Q: What does vdW-DF-C09 give for Cu3Au-type TiIr3 (311) (4.6 Å slab)?
A: The calculated band gap is 0.00 eV.

Q: What does OFR2 give for the (010) surface of Ta4Pd in Fmmm (9.0 Å film)?
A: The calculated band gap is 0.00 eV.

Q: What does HSE give for SiSn (100) in #5 (3.8-Å-thick slab passivated with hydrogen)?
A: The calculated band gap is 3.86 eV.

Task: estimate the GW (G₀W₀@PBE) result for a slab model of the (001) surface of Tl2ZrBr6 (thickness: approx. 12 Å, indexing: ordered cell).
Answer: calculated band gap 4.63 eV

Task: estimate the HSE result for B2 YbIn.
Answer: calculated band gap 0.00 eV

Q: What does HSE give for the (11-20) surface of Sr2Ni3 in P-3m1 (8.1 Å film)?
A: The calculated band gap is 0.00 eV.

Q: What does WC give for a (001) film of TaMo (about 11 Å thick ({110} on the underlying cubic axes), with W for the outermost Ta)?
A: The calculated band gap is 0.00 eV.

Task: estimate the HSE03 result for BiSb2Te4 in #166.
Answer: calculated band gap 0.00 eV

Q: What does HISS give for an ultrathin sheet of Bi3SbS2Te4 in #6 (N = 2 layers)?
A: The calculated band gap is 0.71 eV.

Task: estimate the GGA-PBEsol result for W2MoCo3 in #25.
Answer: calculated band gap 0.00 eV

Task: estimate the HSE result for Zr2SbP (11-20) in #194 (3.8 Å slab).
Answer: calculated band gap 0.00 eV

Task: estimate the PBEsol+DMFT result for CoPt4Ni (110) in #123 (5.7 Å slab).
Answer: calculated band gap 0.00 eV

Q: What does GW (G₀W₀@r2SCAN) give for RbSrCl2Br (101) in #127 (7.0 Å slab) (remark: doubtful: the cells may differ in a second way, such as a distortion that only some of them made, so their differences needn't come from the stated change)?
A: The calculated band gap is 7.62 eV.

Q: What does GGA-PBEsol give for Sn5Si4Ge in Cm?
A: The calculated band gap is 0.00 eV.

Q: What does r²SCAN give for SrGeTeO6 in #149?
A: The calculated band gap is 3.97 eV.

Q: What does PBEsol+SOC give for a slab model of the (111) surface of Rb2ZrBr6 (thickness: approx. 12 Å, indexing: ordered cell)?
A: The calculated band gap is 2.67 eV.

Task: estimate the HSE result for MgZrNi2Bi2 (110) in #122 (4.4 Å slab).
Answer: calculated band gap 0.73 eV

Q: What does LC-ωPBE give for IrRh3P8 in #1?
A: The calculated band gap is 5.42 eV.

Q: What does PBEsol+DMFT give for Fe3Al2 in Fdd2?
A: The calculated band gap is 0.00 eV.

Task: estimate the HSE06+D3(BJ) result for an ultrathin sheet of TiMo4S8Se2 in #8 (N = 2 layers).
Answer: calculated band gap 0.00 eV

Task: estimate the HSE result for Pu4Bi3Sb in #221.
Answer: calculated band gap 0.00 eV

Task: estimate the HISS result for the (11-20) surface of Ba2SrAg in R3m (9.0 Å film).
Answer: calculated band gap 0.00 eV

Q: What does r2SCAN+SOC give for RbMgIrCl6 in #149?
A: The calculated band gap is 2.45 eV.

Q: What does vdW-DF2 give for La4Ir2Rh (001) in #12 (12.6 Å slab)?
A: The calculated band gap is 0.00 eV.